First-principles data

Compound & Space group & Case & Method & Remark & Result \\
\hline
MgZn7Se8 & F-43m & interstitial B, an ordered alloy & r²SCAN with HSE06 band edges & a lower state may be missing; the host's gap may be too narrow & E(1+/0) - E$_{VBM}$ 1.65 eV; E$_{CBM}$ - E(1+/0) 0.85 eV; E(0/1−) - E$_{VBM}$ 2.27 eV; E$_{CBM}$ - E(0/1−) 0.22 eV \\
Si2CN4 & Aea2 & H on N's site, on the 8b site with 1 C neighbours at a mean 1.21 Å & r²SCAN with HSE06 band edges & an unsure finite-size correction; the carriers may be the host's own; a charge may not be stable; the host's gap may be too narrow & E(2−/3−) - E$_{VBM}$ 5.40 eV; E$_{CBM}$ - E(2−/3−) 0.37 eV \\
ordered inverse spinel Zn$_{2}$SnO$_{4}$ & P4$_{1}$22, #91 & nitrogen interstitial defect & r²SCAN with HSE06 band edges & a lower state may be missing; the host's gap may be too narrow & E(2+/1+) - E$_{VBM}$ 1.29 eV; E$_{CBM}$ - E(2+/1+) 1.98 eV; E(1+/0) - E$_{VBM}$ 2.22 eV; E$_{CBM}$ - E(1+/0) 1.05 eV \\
alpha-quartz SiO2 & P3221 & S on O's site & DD-RSH-CAM & a charge may not be stable; the carriers may be the host's own; the host's gap may be too wide & E(4+/3+) - E$_{VBM}$ 0.04 eV; E$_{CBM}$ - E(4+/3+) 10.92 eV \\
sapphire (Al$_{2}$O$_{3}$) & - & lithium atom occupying an aluminum lattice site, net spin 2 μB at charge +2 and 1 μB at charge +1 & HISS & this method missed its lab check & E(2+/1+) - E$_{VBM}$ 0.75 eV; E$_{CBM}$ - E(2+/1+) 8.69 eV \\
beta-Ga2O3 & C2/m & Fe on Ga's site next to interstitial H, on the Ga site with 6 O neighbours at a mean 2.00 Å, net spin 5 μB at charge +1 and 4 μB at charge 0, in a metastable form at charge +1 & r²SCAN & this method missed its lab check & E(1+/0) - E$_{VBM}$ 2.51 eV; E$_{CBM}$ - E(1+/0) 0.51 eV \\
cubic Ga$_{3}$AlP$_{4}$ & P-43m, #215 & carbon atom occupying an aluminum lattice site, an ordered alloy & HSE06 & this method missed its lab check & E(1+/1−) - E$_{VBM}$ 1.56 eV; E$_{CBM}$ - E(1+/1−) 0.73 eV \\
cubic InAl$_{3}$P$_{4}$ & P-43m, #215 & rhodium atom occupying an aluminum lattice site, an ordered alloy & G0W0 from r²SCAN + r²SCAN relaxation energies & less sure for a partly filled d or f shell; the host's gap may be too narrow; not converged with the cell's size; not checked against measurements & E(0/1−) - E$_{VBM}$ 1.71 eV \\
cubic C & Fd-3m, #227 & substitutional niobium impurity, net spin 1 μB at charge 0 and 2 μB at charge -1 & HISS & this method missed its lab check & E(0/1−) - E$_{VBM}$ 4.13 eV; E$_{CBM}$ - E(0/1−) 1.89 eV \\
ζ-Nb$_{2}$O$_{5}$ & - & cerium atom occupying a niobium lattice site & DD-RSH-CAM & less sure for a partly filled d or f shell; not checked against measurements & E(3+/1−) - E$_{VBM}$ 1.82 eV; E$_{CBM}$ - E(3+/1−) 3.00 eV; E(1−/2−) - E$_{VBM}$ 4.03 eV; E$_{CBM}$ - E(1−/2−) 0.78 eV \\
2H-WSe2 & P63/mmc & Cl on Se's site, net spin 0 μB at charge +1 and 1 μB at charge 0 & HISS & this method missed its lab check & E(1+/0) - E$_{VBM}$ 1.17 eV; E$_{CBM}$ - E(1+/0) 0.36 eV \\
diamond cubic Si & Fd-3m & Sn on Si's site next to Zn on Si's site, in its lowest form at each charge & DD-r²SCAN & - & E(1−/2−) - E$_{VBM}$ 0.92 eV; pressure coefficient of the (-1/-2) charge transition level with respect to the valence band edge 0 meV/GPa; d[E$_{C}$ − ε(-1/-2)]/dP -17 meV/GPa \\